AlGa₃P₄ (space group P4̄3m, no. 215), interstitial Au, an ordered alloy by G0W0 from r2SCAN + r2SCAN relaxation energies (remark: a lower state may be missing; spin-orbit coupling matters here, and is left out; less sure for a partly filled d or f shell; not converged with the cell's size; not checked against measurements) → trap level Et − Ev (-/+) 1.68 eV
indium zinc oxide (amorphous, 1 In per 2 Zn), In atom (bonded to 6 O; 3.20 Å from the defect) at an O vacancy with one H 2.9 Å away (charge -1; as H on metal; the missing O was bonded to 4 Zn; the metals nearest to the vacant site are Zn at 1.5 Å, Zn at 1.6 Å, Zn at 1.8 Å, Zn at 2.3 Å and Zn at 3.2 Å) by r2SCAN (remark: such values missed their lab check, which had only other elements; a learned potential made the glass; it may ionize in a larger cell; metals trap two of the electrons, and in HSE06 such forms are almost never as stable as charge +1) → QCC C_Q for In-115 152 MHz, quadrupolar asymmetry parameter ηQ 0.41
(001)-oriented polar orthorhombic ZrO₂ (space group Pca2_1) between short-circuited (110)-oriented molybdenum electrodes, 8 cation planes thick, bcc Mo strained to fit the film, abrupt single-domain model, polarization counted from cubic fluorite, with 1/2 H added for each outermost cation at its top interface, at the bottom electrode by RPBE on r2SCAN+rVV10 geometries (remark: the same calculation in r2SCAN+rVV10 missed its lab check; includes any change in the interface's bonding) → n-type SBH difference between polarization states (away from minus toward the electrode) 0.00 eV
AlH(CH₃)₂ adsorbed on (110)-oriented, Al/Ir-terminated IrAl after predeposition of 3.9 Al atoms per nm², 1.02 nm² cell by RPBE//rev-vdW-DF2 (remark: the same calculation in rev-vdW-DF2 missed its lab check on clean surfaces; it may split as it lands) → energy of adsorption (negative = exothermic) -1.47 eV
Ti₃AlC(001)/monoclinic HfO₂(001)/Ti₃AlC(001), O atom (bonded to 2 Hf at 1.97 to 2.04 Å and 1 La at 2.41 Å; bonded to the added La; 2.7 Å into the monoclinic HfO2(001) from the electrode's outer plane) at La on Ti's site (0.5 Å outside the electrode's outer plane) in a stack by r2SCAN ΔSCF (remark: atoms' shifts narrowly missed their lab check; one small model of the interface; atoms move off their sites; the stack's own moments are left out) → O 1s chemical shift relative to the same atom in the absence of the defect -0.24 eV
h-BN (space group P63/mmc), B on N's site next to O on N's site, at the measured lattice, charge 0, spin 1/2, about C1 symmetry, nucleus: N with 3 B at 1.44 to 1.45 Å, 3.25 Å from the atom with the most spin by r2SCAN on HSE06 geometries → quadrupolar coupling constant CQ for nitrogen-14 -0.05 MHz, site spin magnetisation (Voronoi-cell integration) 0.018 electrons
clean Si(001)-2×1, strained by +3.0% in its plane, neutral Sn atom on Si's site, 2.51 nm² cell by r2SCAN+rVV10 → mean distance from tin in the sixth atomic layer to its bonded host neighbours 2.56 Å, mean Sn–host bond length in the ninth atomic layer 2.56 Å
Ru (space group P63/mmc), Be migration by the vacancy mechanism, on Ru's site, paired with a vacancy of Ru by optB86b-vdW on r2SCAN geometries (remark: not checked against measurements) → barrier to long-range 3D migration 1.58 eV, highest saddle-point energy for solute jumps, relative to the most stable solute–vacancy pair 0.64 eV, solute–vacancy binding enthalpy at 0 K (positive when the pair is bound) 0.19 eV
bare (110) surface of RuAl, ordered monolayer of the amine C12H27N (R-NH2 → RNH2*, R = dodecyl), 3.99 molecules per nm², 1 per cell by BEEF-vdW on rev-vdW-DF2 geometries (remark: this kind of calculation missed its lab check; r2SCAN+rVV10's magnetism here may be an artefact; such changes were mostly too negative) → coating-induced work function change -2.57 eV
a 4-layer stack of GaSe in AbbA CaaC AccA CbbC stacking, sites lettered from the bottom, anions in capitals by rev-vdW-DF2 with spin-orbit coupling (remark: not checked against measurements) → site-averaged electrostatic potential difference φ_2 − φ_1 (layers indexed bottom to top) 38.0 mV, site-averaged electrostatic potential difference φ_3 − φ_2 (layers indexed bottom to top) 0.0 mV, site-averaged electrostatic potential difference φ_4 − φ_3 (layers indexed bottom to top) -38.0 mV
near-interface O interstitial in the m-HfO₂(001)/a-SiO₂ stack, 2.3 Å into the monoclinic HfO2 from interface 2, bonded to 3 Hf at charge 0, bonded to 3 Hf at charge -2 by r2SCAN (remark: one site in one model; a metastable level in HSE06; the defect moves or rebonds away from this site; its depth differs with its charge; the same calculation in HSE06 missed its lab check) → (-1/-2) charge transition level above the VBM of monoclinic HfO₂ 1.29 eV
Al(111) (clean surface), Mo atom (bonded to 6 F) of intact adsorbed MoF6, coverage 0.91 per nm² by r2SCAN+rVV10 (remark: at best metastable, as a reacted form is lower) → minimum bond distance r_min(Mo–F) 1.85 Å, largest bond length d(Mo–F) 2.15 Å, height above the topmost non-hydrogen atom of the adsorbate-free surface 3.4 Å